DFT results

Q: What does HSE06 on r²SCAN geometries give for an O atom (bonded to 1 Ga and 3 Zn; 3.74 Å from the defect) at interstitial H (charge -1; as a hydroxyl; nearest metals Zn at 2.4 Å, Zn at 2.5 Å, Zn at 2.5 Å, Zn at 2.6 Å and Ga at 2.8 Å) in amorphous gallium-zinc oxide (1:5 Ga:Zn) (remark: such values missed their lab check; a learned potential made the glass; metals trap two of the electrons, and in HSE06 such forms are almost never as stable as charge +1; includes a lasting rearrangement of the glass)?
A: The oxygen-17 quadrupolar coupling C_Q is -1.98 MHz.

Q: What does r²SCAN give for an O atom (bonded to 3 In; to 3 In and 1 Ga without the defect; 3.34 Å from the defect) at interstitial H (charge +1; as a hydroxyl; nearest metals Ga at 2.3 Å, In at 2.4 Å, Ga at 2.6 Å, In at 3.0 Å and In at 3.4 Å) in amorphous In-Ga oxide (In:Ga = 2:1) (remark: such values missed their lab check; a learned potential made the glass)?
A: The oxygen-17 quadrupolar coupling C_Q is 4.12 MHz and the quadrupolar asymmetry parameter η<sub>Q</sub> is 0.28.

Q: What does LAK on r²SCAN geometries give for an O atom (bonded to 2 In and 2 Zn; 2.70 Å from the defect) at interstitial H (charge -1; as H on metal; nearest metals In at 1.9 Å, In at 2.0 Å, In at 2.8 Å, Zn at 3.0 Å and In at 3.2 Å) in amorphous indium-zinc oxide (5:1 In:Zn) (remark: such values missed their lab check; a learned potential made the glass; usually not the lowest form at this charge; includes a lasting rearrangement of the glass)?
A: The oxygen-17 quadrupolar coupling C_Q is -1.59 MHz.

Task: estimate the r²SCAN with semicore states result for an O atom (bonded to 1 In, 1 Ga and 2 Zn at 1.88 to 2.13 Å) in amorphous In-Ga-Zn oxide (In:Ga:Zn = 1:3:2) (defect-free, quenched sample 6) (remark: such values missed their lab check; a learned potential made the glass).
Answer: oxygen-17 quadrupolar coupling C_Q 1.85 MHz